Computed values

Within r2SCAN+rVV10, VHf2S3Te3 (P3m1, no. 156) (in the Hf2NbS3Te3 lattice) (remark: without LO-TO splitting) is found to have an ω_max(Γ) of 317 cm^-1. Nb2C (P-3m1) (-3.6% uniaxial strain along [0001], other dimensions held) was studied in CHGNet 0.3.0 (machine-learned potential) (remark: without LO-TO splitting), where its ω_max(Γ) equals 361 cm^-1.